DFT results

## Na2IrF6 (P-31m), neutral F vacancy, 27-atom cell, from the pure elements
r2SCAN+D3(BJ)-ATM results
E<sub>f</sub>: 4.37 eV

## PtHf<sub>2</sub>Se<sub>4</sub>Te<sub>2</sub>, I atom occupying a Te lattice site (I<sub>Te</sub>) (next to 2 Hf and 1 Pt) in a sheet, 1/10 substitution
HSE06 results
calculated largest eigenvalue gap in the neighborhood of the Fermi level: 0.710 eV
calculated energy gap between occupied and unoccupied states: 0.000 eV

## potassium niobium oxide (KNbO<sub>3</sub>) (P4mm), F atom occupying an O lattice site (F<sub>O</sub>) (next to 2 Nb), 1/24 substitution
PBEsol results
remark: doubtful
ΔE<sub>sub</sub>: -0.97 eV

## ordered Hg<sub>0.5</sub>Zn<sub>0.5</sub>Se<sub>0.5</sub>Te<sub>0.5</sub> (Pmn2<sub>1</sub>)
r2SCAN+SOC results
ΔE<sub>f</sub>: -0.46 eV/atom

## ordered HfSnS<sub>2.5</sub>Se<sub>1.5</sub> (Pm), Sb atom occupying a S lattice site (Sb<sub>S</sub>) (site 2 of 5), 1/10 substitution
rVV10 results
ΔE<sub>sub</sub>: 3.06 eV

## Pd<sub>6</sub>Sb<sub>2</sub>P(10-10) surface (P-62m), 18.0 Å thick
r2SCAN+SOC results
remark: doubtful: it includes the strain energy of another functional's geometry
surface energy γ: 0.69 J/m^2

## Ga<sub>5</sub>Rh<sub>3</sub> (P-1), Al atom occupying a Ga lattice site (Al<sub>Ga</sub>) (site 2 of 5), 1/20 substitution
HSE06 results
ΔE<sub>sub</sub>: -0.53 eV

## Zn<sub>4</sub>FeSc (F-43m)
LDA results
density of states within about 0.4 eV of the Fermi energy: 0.639 states/eV per atom
spin polarization near the Fermi level: -81.89 %
maximum atom-resolved spin moment: 1.450 Bohr magnetons

## SrCuBi (P63/mmc), Co substituting for Cu, 1 in 8
vdW-DF2 results
remark: doubtful: the moment doesn't fit the electron count, so bands are partly filled on this k-mesh
net spin magnetisation per cell: 1.669 Bohr magnetons
maximum atom-resolved spin moment: 1.526 Bohr magnetons

## VGa<sub>4</sub>O<sub>8</sub> (C2/m), Sn atom occupying a Ga lattice site (Sn<sub>Ga</sub>) (4-fold site), 1/8 substitution
r2SCAN results
unit-cell parameter a: 12.25 Å
cell length b: 3.067 Å
c-axis lattice parameter: 9.557 Å
average distance from the impurity site to the 4 nearest atoms: 1.945 Å
ΔV<sub>atom</sub>/V<sub>atom</sub>: 3.167 %

## C15 NbCr2 (Fd-3m), Ir substituting for Nb, 1 in 8
HSE06 results
density of states within about 0.4 eV of the Fermi energy: 0.610 states/eV per atom

## BiSc<sub>2</sub>O<sub>2</sub>(101) surface (I4/mmm), 3.5 Å thick
HSE06 results
WF: 3.80 eV

## Rh<sub>8</sub>Ti, (110) film, ≈11-Å-thick layer, film plane {100} in the underlying cubic frame
vdW-DF2 results
WF: 4.89 eV

## W7Ni6 (R-3m)
r2SCAN results
volume: 13.2 Å^3/atom

## Zn<sub>5</sub>CdSe<sub>6</sub> (C222), Ga atom occupying a Zn lattice site (Ga<sub>Zn</sub>) (site 1 of 3), 1/10 substitution
PBEsol results
remark: doubtful: it relaxed to a cell whose proportions differ from the given one's by over 8%
ΔE<sub>sub</sub>: 1.12 eV

## Ni<sub>7</sub>As<sub>2</sub>Te (I4/mmm), Zn atom occupying a Ni lattice site (Zn<sub>Ni</sub>) (12-fold site), doped with 7.14% zinc
HSE06 results
density of states within about 0.4 eV of the Fermi energy: 0.451 states/eV per atom